Simulation summary

HSE06-D3(BJ)//r²SCAN+rVV10 run on slab of Si(111) whose top-layer atoms are each capped with one H, etch step (*Si)3Si(OH) + H2O(g) + H2O(g) → (*Si)2Si(OH)2 + *SiH + H2O(g) (H2O breaking the Si-Si back bond, with a second H2O as the proton's relay), 1.15 nm² surface cell (remark: r2SCAN+rVV10 missed its lab check on barriers) finished: E(TS) − E(adsorbed reactants) = 2.62 eV, ΔE‡ measured from the separated reactants = 1.76 eV, E_a,rev (from adsorbed products) = 1.97 eV